- AgW₂ (Fmmm, No. 69), uniaxially strained by +0.75% along [100]: PBE+SOC density of states within about 0.2 eV of the Fermi level 0.680 states/eV per atom, mean Fermi velocity 4.787 10⁵ m/s